First-principles data

According to HSE12, a (100) slab of PtZr2Si2Ge (around 8 Å in thickness, indices relative to the ordered structure's axes, outermost Ge exchanged for Ti) (remark: doubtful: this k-mesh is coarse for a metal) has a work function of 4.0 eV.